Calculated properties

crystal, space group, case, theory, remark, result
α-As2Te3, C2/m, "N on Te's site, on the 4i site with 3 As neighbours at a mean 2.80 Å", DD-RSH-CAM, this charge state isn't settled, "nearest-neighbour N–As distance, charge state -1 1.90 Å; displacement of N from the lattice site in charge state -1 1.08 Å"
germanium, "P6_3/mmc, no. 194", "Tl_Ge at the (0001) I3 (T2) stacking fault, charge -1, relative to its site in the bulk", r2SCAN (VASP), not checked against measurements, relative energy of the site with local hexagonal stacking at a distance of 1.2 Å from the middle of the fault -0.006 eV; relative energy of the site with local cubic stacking at a distance of 2.1 Å from the middle of the fault 0.037 eV; relative energy of the site with local cubic stacking at a distance of 4.5 Å from the middle of the fault 0.039 eV; relative energy of the site with local hexagonal stacking at a distance of 5.3 Å from the middle of the fault 0.000 eV; relative energy of the site with local hexagonal stacking at a distance of 11.1 Å from the middle of the fault -0.004 eV
lanthanum- and cerium-doped Pca2_1 HfO2 with the two dopants on 6.25% and 3.12% of the cation sites respectively and 1.56% of the O sites vacant for charge compensation, -, "stress-free, one quasi-random Hf29La2CeO63 cell", GGA-PBEsol, not checked against measurements, VRH bulk modulus 203 GPa; modulus of rigidity (Hill average) 98 GPa
Ga vacancy near the interface of Al2O3 on GaN(0001), -, "6.1 Å into the GaN from interface 1, the Ga face, (0001), of GaN against Al2O3, at a site bonded to 4 N", TASK, one site in one model; one charge is only metastable; the defect moves or rebonds away from this site; not converged with the cell's size; the same calculation in HSE06 missed its lab check, "trap energy E_T − E_V for the +4/+3 transition, with respect to the GaN valence band -0.34 eV"
displacement of one H2O from [Pt(H2O)4]²⁺(aq) by SO4²⁻(aq) to form [Pt(SO4)(H2O)3](aq), -, "ligand, in any protonation state: sulfate", DLPNO-CCSD(T)/CBS//B3LYP-D4 plus ωB97M-V/SMD solvation with no outer waters, the same calculation in ωB97M-V/SMD missed its lab check; the method's mean absolute error on like measurements is 9.5 log units, log₁₀ K_bind (25 °C) 17.6
diamond (carbon), -, "B_i, charge +1, no free-carrier scattering", PBEsol (partly with r2SCAN force constants) + T-matrix and Boltzmann transport, "the same calculation in r2SCAN missed its lab check on dopants that give free carriers; from a small supercell, whose images affect the defect strongly", "κ_lat(300 K) at a defect concentration of 1×10¹⁷ cm⁻³ 2290 W/(m K); 300 K lattice thermal conductivity at a defect density of 1E18 cm-3 2130 W/(m K); lattice thermal conductivity (LTC) with 1 × 10^19 defects/cm^3 at T = 300 K 1410 W/(m K); lattice thermal conductivity κ_L (300 K, 1e20 defects/cm³) 555 W/(m K)"
tetragonal hafnia, -, Mg_Hf, HSE, -, highest stable charge q 2 e; lower end of the stable charge-state range -2 e
α-cristobalite SiO2(101) with 4.9 single silanols per nm², -, "surface O atom (bonded to H and Si, and to Al of the adsorbate; donating an H bond to O; 0.1 Å below the adsorbate-free surface's top heavy atom) beside the adsorbed product of the step O-H* + AlMe2Cl → O-AlMeCl* + CH4, coverage 0.61 per nm²", r2SCAN on r2SCAN+rVV10 geometries, the product may have lower forms, "ground-state Bader charge of O -1.53 e; Bader charge on core-ionised O, counting the hole's positive charge -0.93 e"
amorphous 2:2:1 indium-gallium-zinc oxide, -, nearest metal to an H on metal at interstitial H (charge -1), r2SCAN ΔSCF, not checked against measurements; a learned potential made the glass; some sites include a lasting rearrangement of the glass; most sites probably have a lower form, 1-standard-deviation spread of the Ga 2p XPS chemical shift over the 10 sites at which that atom is gallium 0.26 eV; 1-standard-deviation spread of the Zn 2p XPS chemical shift over the 7 sites at which that atom is zinc 0.37 eV
amorphous InGaZnO4 of low density (5.53 g/cm³), -, "O atom (of a hydroxyl; neighbours In at 2.15 Å (which has 6 O), In at 2.19 Å (6 O), In at 2.48 Å (6 O); H at 0.964 Å; 0.96 Å from the defect) at interstitial H (charge +1; as a hydroxyl; nearest metals In at 2.6 Å, Zn at 2.7 Å, In at 2.8 Å, Ga at 3.0 Å and In at 3.1 Å)", LAK ΔSCF on r2SCAN geometries, "a learned potential made the glass; without the cell's charged background, about 0.2 eV higher per unit of positive charge", ΔE_B(O 1s) with respect to the pristine-film O average 1.56 eV
H2SO4-promoted Si–N hydrolysis of the silicon nitride model cluster Si(NH2)2(OH)-NHSiH3 in water, -, "3 further explicit waters, etchant at 1 mol/L, its parts already together, associative path", r2SCAN-D4/SMD//B3LYP-D4, "this method missed its lab check; probably overstates the barrier, as another protonated group would leave first; ωB97M-V's Si-N barriers are far below those from measured etch rates", Δ‡G at 25 °C (greatest increase from the reactants or any preceding local minimum) 42.7 kJ mol⁻¹; log10 of the per-bond transition state theory rate in s⁻¹ at 25 °C with 1 M preformed etchant complex 5.3
ring-C6 adsorbed on Ir(211), -, ring-C6: a ring of bare carbon atoms, rev-vdW-DF2, this method missed its lab check, ΔE_f [CH4(g)/H2(g) reference] 10.55 eV
Mn-doped tetragonal (P42/nmc) Hf0.5Zr0.5O2 with Mn on 6.25% of cation sites and compensating vacancies on 3.12% of O sites, -, "stress-free, one quasi-random Hf15Zr15Mn2O62 cell", GGA-PBEsol, not checked against measurements, average high-frequency dielectric constant ε_∞ 5.38
boundary in a bicrystal of WC-type TaN twinned on (33-61), -, -, PBEsol + Landauer transport, "the same calculation in r2SCAN missed its lab check on pure metals' clean boundaries; sensitive to the cell, as the crystal has few channels", spin-up specific resistance 106 fΩ m²; spin-down areal resistance 218 fΩ m²
bixbyite indium(III) oxide, -, "V_O-F_O complex, in the lowest form on its migration path", GGA-PBEsol, the pair may not be bound; a rival form or path lies close; not checked against measurements, "lowest diagonal component of the elastic dipole tensor in its principal axes, for charge state +3 and a Fermi level at the valence band edge (positive if it swells the crystal) 5.3 eV; intermediate principal double-force moment of the defect (elastic dipole, positive = expansive), charge +3, Fermi level at the top of the valence band 8.3 eV; highest principal component of the elastic dipole tensor, P_max (charge state +3, Fermi level at the valence band maximum, positive for expansion of the host) 9.4 eV"
"Hf0.5Zr0.5O2:Y,Gd (P21/c monoclinic), Y on 6.25% and Gd on 6.25% of cation sites, compensating vacancies on 3.12% of O sites", -, "stress-free, one quasi-random Hf14Zr14Y2Gd2O62 cell", r2SCAN+rVV10, -, "average low-frequency dielectric constant at constant strain 18.2; lowest principal low-frequency permittivity at constant strain, electronic plus ionic 15.7; intermediate principal static dielectric constant at constant strain 18.8; largest principal static dielectric constant at fixed strain 20.3"